{"compound": "MnSe", "space_group": "Pa-3", "method": "r2SCAN", "formation energy per atom [eV per atom]": -0.9, "experiment": "MnSe (Fm-3m): formation enthalpy -37 kcal/mol (298 K)"}
{"compound": "FeYGe2", "space_group": "Cmcm, No. 63", "method": "r2SCAN", "remark": "the magnetic order is undecided", "magnetic moment per atom [μ_B/atom]": 0.7}
{"compound": "TlF", "space_group": "Cmcm", "method": "PBE", "theoretical density [g cm⁻³]": 7.61, "atomisation energy per atom [eV per atom]": 3.30, "experiment": "TlF (Pbcm): density 8.2 g/cm³, cohesive energy 582 kJ/mol, or 3.02 eV per atom (heats of formation)"}
{"compound": "Ta2CuLiS4", "space_group": "Pnnm, No. 58", "method": "r2SCAN+rVV10", "magnetic moment per atom [μ_B/atom]": 0.0}
{"compound": "MnLiI3", "space_group": "R3c, No. 161", "method": "r2SCAN+U+rVV10", "max. atomic moment [μB]": 4.60, "Js [T]": 0.00, "energy of the lowest non-ferromagnetic order relative to the ferromagnetic state [meV per magnetic atom]": -19}
{"compound": "NiCdF5", "space_group": "C2/c, No. 15", "method": "r2SCAN+U", "theoretical density [g cm⁻³]": 4.77, "energy above the convex hull of competing phases [meV/atom]": 13}
{"compound": "TaNa2CsSe4", "space_group": "I-42m, No. 121", "method": "r2SCAN+rVV10", "formation energy per atom [eV per atom]": -1.2}
{"compound": "Ba2Si5Se12", "space_group": "P1, No. 1", "method": "r2SCAN+rVV10", "magnetic moment per atom [μ_B/atom]": 0.0}
{"compound": "Co4KO8", "space_group": "P-1, No. 2", "method": "r2SCAN", "remark": "the magnetic order is undecided", "magnetic moment per atom [μ_B/atom]": 0.0}
{"compound": "VCoO3", "space_group": "P-1, No. 2", "method": "r2SCAN+U", "volume per atom [Å³ per atom]": 10}
{"compound": "Li2LuScO4", "space_group": "P21/m", "method": "r2SCAN", "electronic part of the relative permittivity at the r²SCAN level": 3.75}
{"compound": "KSrAs", "space_group": "P4/nmm", "method": "r2SCAN", "electronic part of the relative permittivity at the r²SCAN level": 5.27}